We ran MACE-MPA-0 (machine-learned potential) on RbGaTe2 [P63/mmc] and found that its E_f is -0.50 eV/atom.

We ran WC on CrVHfN3 [I4mm] (remark: doubtful: it includes the strain energy of another functional's geometry) and found that its E_f is -1.14 eV/atom.

When ordered ZnS0.2Se0.4Te0.4 [Imm2] is calculated with PET-OMAD-S+D3(BJ) (machine-learned potential), the E_f is -0.51 eV/atom.

We ran DFT-r2SCAN on TiNb2TaO8 [Pm] and found that its E_f is -2.97 eV/atom.

When Sc3In3GaN7 [R3m] is calculated with DFT-PBE (remark: doubtful: it includes the strain energy of another functional's geometry), the E_f is -0.65 eV/atom.

We ran rev-vdW-DF2 on Ge2InBiTe5 [P-3m1] and found that its E_f is -0.16 eV/atom.

We ran DFT (LDA) on TiSi2C2Sn [P3m1] (remark: doubtful: it includes the strain energy of another functional's geometry) and found that its E_f is 0.12 eV/atom.

When HgSbS2 [R-3m] is calculated with DFT-r2SCAN (remark: doubtful: it includes the strain energy of another functional's geometry), the E_f is -0.09 eV/atom.

When Pb3ZnS3Se [Pm] is calculated with PBEsol+D3(BJ) (remark: doubtful: it includes the strain energy of another functional's geometry), the E_f is -0.41 eV/atom.

When K2Ti7Cr2O19 [C2/m] is calculated with PBE+U, the E_f is -2.97 eV/atom.

We ran PBEsol+SOC on Ge2Sb2Te5 [Cm] (remark: doubtful: it includes the strain energy of another functional's geometry) and found that its E_f is -0.05 eV/atom. As measured, Ge2Sb2Te5 (layered tetradymite-like, P-3m1) has a formation enthalpy of -96.16 kJ/mol, or -0.1107 eV/atom (298 K, silver-saturated, extrapolated from 455-505 K, EMF of galvanic cells).

When WP2 [C2/m] is calculated with DFT-PBE (remark: doubtful: it includes the strain energy of another functional's geometry), the E_f is -0.38 eV/atom.

We ran vdW-DF-C09 on SrPbZrSnO6 [I-4] (remark: doubtful: it includes the strain energy of another functional's geometry) and found that its E_f is -2.63 eV/atom.

We ran DFT-r2SCAN on BiScAl2O6 [R3] (remark: doubtful: it includes the strain energy of another functional's geometry) and found that its E_f is -2.90 eV/atom.

When Sc4InN5 [R-3m] is calculated with DFT-r2SCAN, the E_f is -1.73 eV/atom.

We ran SevenNet-0 (machine-learned potential) on TaCr2MoN4 [Pmm2] and found that its E_f is -0.51 eV/atom.